Compound  Space group  Case  Theory  Remark  Result
osbornite (titanium mononitride)  -  -  LDA  -  density of states within about 0.4 eV of the Fermi level 0.412 states/eV per atom
ScTaRu2Si2  Pmn21  neutral Ta_Ru center (site 1 of 2), 24-atom cell  r²SCAN  -  density of states within about 0.4 eV of the Fermi level 0.514 states/eV per atom
HfTiN2  P4/mmm  neutral Ti vacancy, under +2% of biaxial strain in the (001) plane, 32-atom cell  PBEsol  -  density of states within about 0.4 eV of the Fermi level 0.392 states/eV per atom
thiospinel CuTi2S4  -  Cl_S center, 12.5% Cl  r²SCAN  doubtful  density of states within about 0.4 eV of the Fermi level 0.602 states/eV per atom
WMoN2  Pmc21  Ta substituting for W, 25% Ta  r²SCAN  -  density of states within about 0.4 eV of the Fermi level 0.383 states/eV per atom
NbTi3Si4  Pmmm  neutral V_Si center (site 1 of 2), 32-atom cell  PBE  -  density of states within about 0.4 eV of the Fermi level 0.687 states/eV per atom
Zr4CN3  R-3m  O_N center (site 2 of 2), 16.7% O  PBEsol  -  density of states within about 0.4 eV of the Fermi level 0.320 states/eV per atom
hcp Cd  P63/mmc  -  PBE  -  density of states within about 0.4 eV of the Fermi level 0.237 states/eV per atom
PdNi2  P-3m1  neutral Ni vacancy, 27-atom cell  PBE  -  density of states within about 0.4 eV of the Fermi level 1.490 states/eV per atom; spin polarisation near the Fermi level -65.25 %; net spin moment of the cell 14.67 μB; largest spin moment on one atom 0.805 μB
TaTe2 (tantalum ditelluride)  P63/mmc  As_Te center, 1 in 16  PBE+D3(BJ)  doubtful: the cells may differ in a second way, such as a distortion that only some of them made, so their differences needn't come from the stated change  density of states within about 0.4 eV of the Fermi level 0.637 states/eV per atom
Si7C  P-43m  neutral C_Si center (next to 1 C), 32-atom cell  PBE  -  density of states within about 0.4 eV of the Fermi level 0.100 states/eV per atom
WFeGa2Ge2  P-4m2  -  r²SCAN  -  density of states within about 0.4 eV of the Fermi level 0.332 states/eV per atom; spin polarisation near the Fermi level -33.40 %; largest spin moment on one atom 2.197 μB
Mo3Sb7 (molybdenum antimonide)  Im-3m  P_Sb center (7-fold site), 1 in 28  PBEsol  doubtful  density of states within about 0.4 eV of the Fermi level 0.687 states/eV per atom
orthorhombic nickel germanide  -  -  PBEsol  -  density of states within about 0.4 eV of the Fermi level 0.311 states/eV per atom
Ni6Al7In2  R3  -  LDA  -  density of states within about 0.4 eV of the Fermi level 0.299 states/eV per atom
SnGe3  P3m1  Sb substituting for Sn, 25% Sb  RPBE  doubtful  density of states within about 0.4 eV of the Fermi level 0.227 states/eV per atom
Sn2PbSiGe4  Pm  Bi substituting for Sn (next to 4 Ge), 25% Bi  PBEsol  -  density of states within about 0.4 eV of the Fermi level 0.282 states/eV per atom
HfWN2  P-6m2  P_N center, 1 in 18  PBE  -  density of states within about 0.4 eV of the Fermi level 0.353 states/eV per atom
rocksalt zirconium mononitride  Fm-3m  Nb_Zr center, 1 in 16  PBEsol  doubtful  density of states within about 0.4 eV of the Fermi level 0.311 states/eV per atom
WAl12  Im-3  -  PBE  -  density of states within about 0.4 eV of the Fermi level 0.315 states/eV per atom
NbReSi  P31m  Al_Si center (6-fold site), 1 in 9  r2SCAN+SOC  -  density of states within about 0.4 eV of the Fermi level 0.500 states/eV per atom
C15 Be2Cu  -  Ni_Cu center, 1 in 8  revPBE  -  density of states within about 0.4 eV of the Fermi level 0.189 states/eV per atom
WCu5  P6322  Nb substituting for W, 25% Nb  PBEsol  -  density of states within about 0.4 eV of the Fermi level 0.640 states/eV per atom
PbGeSi4  P3m1  -  r²SCAN  -  density of states within about 0.4 eV of the Fermi level 0.097 states/eV per atom
Zn3Al5  P2/m  -  AM05  -  density of states within about 0.4 eV of the Fermi level 0.321 states/eV per atom
HfZr3CN3  Amm2  neutral N_C center, 32-atom cell  r²SCAN  -  density of states within about 0.4 eV of the Fermi level 0.277 states/eV per atom
Ti3W2Al11  P4mm  Sn_Al center (site 1 of 7), 9.09% Sn  PBEsol  -  density of states within about 0.4 eV of the Fermi level 0.471 states/eV per atom
Mo5B2Si  Fmmm  Zn_Si center, 1 in 4  r²SCAN  -  density of states within about 0.4 eV of the Fermi level 0.556 states/eV per atom
W3Ta2MoB2P2  Pm  -  LDA  -  density of states within about 0.4 eV of the Fermi level 0.475 states/eV per atom
YSc2N3  P-3m1  neutral H_i center, 24-atom cell  PBEsol  -  density of states within about 0.4 eV of the Fermi level 0.083 states/eV per atom
Sr2Ni2SiGe  Pmm2  Al_Ge center, 1 in 4  PBEsol  -  density of states within about 0.4 eV of the Fermi level 0.791 states/eV per atom
WMoAgAl5  P4/mmm  In_Ag center, 1 in 4  r²SCAN  doubtful: the average over energy may be far from the value at the Fermi level itself, and can even change the other way  density of states within about 0.4 eV of the Fermi level 0.253 states/eV per atom